Within harmonic transition-state theory on RPBE//rev-vdW-DF2, the reaction AlO* → Al* + O* on Mo(321) is found to have a log10 of the forward rate constant in s⁻¹ (200 °C) of 3.6, a log10 of the forward rate constant in s⁻¹ (300 °C) of 5.3, a log10 of the forward rate constant in s⁻¹ (400 °C) of 6.4 and a log10 of the backward rate constant in s⁻¹ (300 °C, per site at unit coverages) of 6.8. Within PBEsol on rescaled r2SCAN geometries, a free-standing 0.43 nm diameter [111] nanowire of Rh [Fm-3m] (7 atoms per repeat, 300 K, current along the wire) (remark: not checked against measurements; functionals differ widely on its moments; a lower magnetic state may have been missed) is found to have a ballistic conductance of 1.09 G₀, a ballistic conductance per cross-sectional area of 0.585 ×10¹⁵ S/m², a ratio to the bulk's ballistic conductance per area of 0.263, a ratio to the bulk's conductivity (at the same constant relaxation time) of 0.122 and a share of the ballistic conductance in the majority spin channel of 5.0 %. The reaction O-H* + Sn(NMe2)4 → O-Sn(NMe2)3* + HNMe2 (first ligand exchange) on hydroxylated monoclinic HfO2(-111), with 2.3 terminal OH and 2.3 bridging OH per nm² (1.31 nm² cell) was studied in r2SCAN+rVV10, where its H-N distance at the transition state (a bond that the reaction forms) equals 1.34 Å, its Sn-O distance at the transition state (a bond that the reaction forms) equals 2.12 Å, its O-H distance at the transition state (a bond that the reaction breaks) equals 1.18 Å, its Sn-N distance at the transition state (a bond that the reaction breaks) equals 2.23 Å and its lower bound on the transition state's imaginary frequency equals 670 cm-1. Within transition-state theory on optB88-vdW//r2SCAN+rVV10, tricarbonyl(2,3-dimethylbutadiene)ruthenium adsorbed on methylated amorphous SiO2 (a model of SiOCH), with 2.8 Si-CH3 and 1.4 OH per nm² (1.45 nm² cell, gas at 10 Pa) (remark: not checked against measurements; one patch of a glass that a learned potential made; the slab may have a lower form) is found to have a log10 of the equilibrium fractional coverage by the intact molecule, ignoring reactions (250 °C) of -7.0. Within RPBE, W substituting for Al at the Σ3 (111)[1-10] symmetric tilt grain boundary in CsCl-type RhAl (one solute atom per 0.61 nm²) (remark: not checked against measurements; the fracture surfaces are metastable) is found to have a Rice-Wang change in the work of separation per solute atom (negative if embrittling) (solute left where the cleavage finds it) of -0.85 eV. An O atom (bonded to 3 In; 2.62 Å from the defect) at interstitial H (charge -1; as H on metal; nearest metals In at 1.7 Å, In at 2.1 Å, In at 3.1 Å, In at 3.5 Å and Ga at 4.0 Å) in amorphous 3:1:1 indium-gallium-zinc oxide was studied in r2SCAN meta-GGA (remark: not checked against measurements; a learned potential made the glass; usually not the lowest form at this charge; includes a lasting rearrangement of the glass; without the cell's charged background, about 0.2 eV higher per unit of positive charge; with the core hole its sign may differ), where its initial-state O 1s binding-energy shift (relative to its element's mean in the defect-free film) equals 0.32 eV and its initial-state O 1s binding-energy shift (relative to the same atom without the defect) equals 0.17 eV. A freestanding 0.46-nm-diameter nanowire oriented along the [100] direction of nickel monoaluminide [Pm3̄m] (4 atoms/cell, cell formula Al₂Ni₂, 300 K, I ∥ wire axis) was studied in RPBE on rescaled r2SCAN geometries (remark: not checked against measurements; the relaxation wasn't fully converged; its moments gain little, and may vanish with more k-points), where its ballistic conductance equals 3.97 G₀, its ballistic conductance per cross-sectional area equals 1.81 ×10¹⁵ S/m², its ratio to the bulk's ballistic conductance per area equals 1.87, its ratio to the bulk's conductivity (at the same constant relaxation time) equals 1.34 and its share of the ballistic conductance in the majority spin channel equals 60 %. the gas-phase dissociation RhCp(NH3) → Rh(NH3) + Cp was studied in B2GP-PLYP-D3(BJ)//ωB97X-D3(BJ) (remark: not checked against measurements), where its bond dissociation energy at 0 K equals 3.45 eV. Ru grown pseudomorphically on TiN(111), with O filling all sites of the next N layer (2 ML film) was studied in r2SCAN+rVV10 (remark: an idealized termination), where its work function equals 4.52 eV, its shortest distance from the first layer to substrate O equals 2.09 Å, its Bader charge per atom of the first layer equals 0.28 e, its magnitude of the top layer's Hirshfeld spin moment per atom equals 0.00 μB and its top layer's d-band centre relative to the Fermi level equals -1.53 eV. Within r2SCAN+rVV10, SiH3(NMe2) adsorbed on bare wurtzite ZnO(10-10) (coverage 0.75 per nm², reacted: split into SiC2H8N (on O and Zn) and H (on Zn), 1 Si-H bond opened) (remark: not checked against measurements; other products may be lower) is found to have a reactive adsorption energy from the gas (negative if exothermic) of -2.73 eV. Within optB88-vdW//r2SCAN+rVV10, the reaction HfCp(NMe2)3 → Hf(C5H5)(NMe2)2* + NMe2* (HfCp(NMe2)3 = (cyclopentadienyl)tris(dimethylamido)hafnium) at a full inhibitor layer of 1,3-dimethylimidazol-2-ylidene (bound by IMe → C5H7N2* + ½ H2; 3.8 per nm²) on Ru(0001) (clean surface) (cell footprint 1.57 nm²) (remark: not checked against measurements; a surface atom is drawn up, over an unknown barrier; from a constrained structure, not a true saddle) is found to have a transition-state energy (relative to the separated reactants) of 4.59 eV, an activation barrier (from the adsorbed state) of 5.45 eV and a shift of the transition-state energy by the inhibitor (inhibited less uninhibited surface, each at its best site) of 6.30 eV. Within r2SCAN+rVV10, the reaction P=O + H2O → P(OH)-OH of one molecule with one P=O bond in borophosphosilicate glass (BPSG) with 3 B and 2 P atoms per 14 Si atoms (Si₂₈B₆P₄O₇₅ cell) (at one 1.46 Å bond picked for a low transition state, with the attacked P bonded to 4 O, and the double bond's O to 1 P, at the transition state) (remark: the glass is a bond-switching model; other bonds change too; a higher saddle may lie on the way) is found to have a Bader charge of the attacked P of 3.78 e, a Bader charge of the double bond's O of -1.45 e, a Bader charge of the molecule's O of -1.40 e and a Bader charge of the transferred H of 0.67 e.